Calculated properties

With DFT-PBEsol, we obtain for In₄SiGeS₂Te₄ (space group #38) a mean distance from Si to its nearest neighbour of 2.321 Å.